First-principles data

r2SCAN+U run on monoclinic WO2 in P21/c finished: theoretical smallest direct gap = 1.04 eV
Boltzmann equation in r2SCAN+U run on KCuO2 (potassium cuprate(III)) in Pmmm, orthorhombic, temperature: 300 finished: directionally averaged κL at 300 K (BTE, r2SCAN+U) = 13.09 W/m-K, lattice thermal conductivity along the least conductive direction at 300 K (r2SCAN+U) = 3.59 W/m-K, maximum-to-minimum directional phonon thermal conductivity ratio at 300 K from r²SCAN+U = 8.5, average frequency-normalised phonon broadening at 300 K at the r2SCAN+U level = 2.2 %, off-diagonal share of the phonon thermal conductivity at 300 K in an r2SCAN+U BTE calculation = 1.89 %
DFT (r2SCAN) run on Mg4Ti3O10 in P-1 finished: theoretical smallest direct gap = 3.63 eV
DFT (r2SCAN) run on Sr6ScGa(BO3)6 in R-3 finished: incompressibility = 97 GPa
r2SCAN+rVV10 run on Cs2SnCl4 in I4/mmm, (001) surface finished: surface energy σ = 0.15 J m-2
DFT (r2SCAN) run on Mo3C2 in Pmn21, orthorhombic finished: ΔHf = -0.04 eV atom⁻¹ [experiment: Mo3C2 (phase not stated): formation enthalpy = -64 kJ/mol, or -0.133 eV/atom]
r2SCAN+rVV10 run on SrSn4Te5 in I4, tetragonal finished: ρ = 6.02 g/cm^3, energy relative to competing phases = 28 meV/atom, energy of cohesion = 3.44 eV atom⁻¹
DFT (r2SCAN) run on SiO2S in R-3m, rhombohedral finished: magnetic moment = 0.00 μB per atom